DFT results

α-aluminium oxide [R-3c, No. 167], Pt_Al defect, defect charge -3, Pt relaxes away from the ideal site
functional: PBEsol
shortest Pt–O distance among the neighbors of Pt and of its initial site: 1.95 angstrom
stretching constant k(Pt–O) for the nearest O among atoms neighboring Pt or its starting site: 21.3 eV/Å²
Pt–O distance for the 2nd nearest O atom among the neighbors of Pt and of its initial site: 1.98 angstrom
Pt–O bond-stretching force constant k (2nd closest O among the neighbours of Pt and of its original site): 19.1 eV/Å²
distance r(Pt–O) to the 3rd nearest of the O atoms adjacent to Pt or to its site before relaxation: 2.34 angstrom
longitudinal spring constant between platinum and its 3rd nearest oxygen atom among the neighbors of its relaxed and initial positions: 4.0 eV/Å²